| Formula | Symmetry | System | Theory | Remark | Result |
|---|---|---|---|---|---|
| monoclinic hafnium(IV) oxide | - | F–Ti defect pair (F_i–Ti_Hf), charge -2, spin 1/2, about C1 symmetry, nucleus: Hf with 7 O at 2.06 to 2.24 Å, 3.37 Å from the atom with the most spin | DD-PBE0 on HSE06 geometries | - | ∫(ρ↑ − ρ↓) dV over the atom's Voronoi cell 0.003 electrons |
| 3C-carborundum | F-43m, No. 216 | substitutional Ga impurity at the Si site, 3C polytype, charge 0, spin 1/2, about C3v symmetry, nucleus: Si with 4 C at 1.86 to 1.90 Å, 1.86 Å from the atom with the most spin, mean of 3 alike | PBEsol on HSE06 geometries | - | ∫(ρ↑ − ρ↓) dV over the atom's Voronoi cell 0.005 electrons |
| HfZrO4 (hafnium zirconate) | Pc, No. 7 | Sr–C defect pair (Sr_Hf–C_O), polar orthorhombic phase, Hf and Zr in alternate (001) planes, charge +1, spin 1/2, on the O site with 2 Hf and 2 Zr at a mean 2.19 Å, about C1 symmetry, nucleus: O with 1 Hf at 2.06 Å, 2 Zr at 2.11 to 2.26 Å and 1 Sr at 2.45 Å, 2.78 Å from the atom with the most spin | r²SCAN on HSE06 geometries | this charge is never the stable one | ∫(ρ↑ − ρ↓) dV over the atom's Voronoi cell 0.037 electrons |
| diamond cubic elemental silicon | - | Bi–Au defect pair (Bi_Si–Au_Si), charge -1, spin 1/2, about C1 symmetry, nucleus: Si with 4 Si at 2.36 to 2.37 Å, 3.81 Å from the atom with the most spin, mean of 2 alike | DD-PBE0 on HSE06 geometries | - | ∫(ρ↑ − ρ↓) dV over the atom's Voronoi cell 0.031 electrons |
| cubic yttrium sesquioxide | Ia-3, No. 206 | Zr–Ca defect pair (Zr_Y–Ca_Y), charge -1, spin 1/2, on the Y site with 6 O at a mean 2.28 Å and the Y site with 6 O at a mean 2.28 Å, about C1 symmetry, nucleus: Y with 6 O at 2.24 to 2.37 Å, 3.81 Å from the atom with the most spin | hybrid DFT (HSE06) | - | ∫(ρ↑ − ρ↓) dV over the atom's Voronoi cell 0.112 electrons; PAW-sphere s spin population of the atom 0.003 electrons; spin-up minus spin-down p occupation in the atom's PAW sphere 0.016 electrons; d-projected spin magnetization within the atom's PAW sphere 0.056 electrons; f-electron spin density integrated over the atomic PAW sphere 0.004 electrons |
| hexagonal lanthanum sesquioxide | - | substitutional Y impurity at the La site, charge -1, spin 1/2, about Cs symmetry, nucleus: La with 7 O at 2.35 to 2.83 Å, 3.83 Å from the atom with the most spin, mean of 2 alike | PBEsol on HSE06 geometries | the defect's images may have set the spin's place | ∫(ρ↑ − ρ↓) dV over the atom's Voronoi cell 0.068 electrons |
| wurtzite aluminium nitride | - | substitutional Cr impurity at the Al site, charge 0, spin 3/2, about Cs symmetry, nucleus: Cr with 4 N at 1.95 to 1.98 Å, part of the defect and with the most spin | r²SCAN on HSE06 geometries | - | ∫(ρ↑ − ρ↓) dV over the atom's Voronoi cell 2.733 electrons |
| monoclinic InGaZnO4 (indium gallium zinc oxide) | P2/m, No. 10 | substitutional Rh impurity at the Ga site, Ga and Zn ordered in rows, charge -1, spin 1/2, about Cs symmetry, nucleus: Rh with 5 O at 2.07 to 2.25 Å, part of the defect and with the most spin | hybrid DFT (HSE06) | - | ∫(ρ↑ − ρ↓) dV over the atom's Voronoi cell 0.811 electrons; PAW-sphere s spin population of the atom 0.008 electrons; spin-up minus spin-down p occupation in the atom's PAW sphere 0.010 electrons; d-projected spin magnetization within the atom's PAW sphere 0.721 electrons |